{"compound": "amorphous WO3 with 4.1 OH per nm² (a model of tungsten's native oxide) versus amorphous SiO2 with 4.1 OH per nm²", "system": "initial uptake of dimethylbis(methylcyclopentadienyl)hafnium with no inhibitor, precursor at 10 Pa", "method": "transition-state theory on rev-vdW-DF2//r²SCAN+rVV10 (no better than guessing on published processes)", "remark": "this method missed its lab check on sticking probabilities; first steps on ideal surfaces, not a film's selectivity; one patch of a glass that a learned potential made; the slab has a lower form; this approach missed its lab check on selectivity", "log10 of the uptake rate on oxidised W over that on SiO2 (150 °C)": 1.3, "log10 of the uptake rate on oxidised W over that on SiO2 (250 °C)": 1.8, "log10 of the uptake rate on oxidised W over that on SiO2 (350 °C)": 1.7}